In$_2$GaFe$_5$ (space group P4/mmm), P = 10 GPa by DFT-PBEsol => magnetic moment 1.22 μB per atom
double perovskite ReNiSr$_2$O$_6$ by DFT-r2SCAN => magnetic moment 0.30 μB per atom